| formula | symmetry | functional | result |
|---|---|---|---|
| Cs4KBaNi6O12 | P-1 | r2SCAN+U | ΔH$_f$ -1.35 eV per atom |
| MgZr(BO$_3$)$_2$ | R$\bar{3}$ | DD-RSH-CAM with spin-orbit coupling | calculated energy by which the lowest direct gap exceeds the band gap with the DD-RSH-CAM functional 0.12 eV |
| strontium monotelluride | P6$_3$/mmc | r2SCAN | frequency of the highest optical mode at q = 0 neglecting LO–TO splitting 165 cm-1; relative contribution of the strongest band to the total infrared intensity 63 %; I$_{IR}$ of the most intense line 201 km/mol per formula unit; volume-normalized sum of all IR mode intensities 4.15 km/mol per Å³; strongest IR peak wavenumber 110 cm-1 |
| InSbO4 | I41md | r2SCAN | shear modulus 75 GPa; elastic modulus (E) 198 GPa |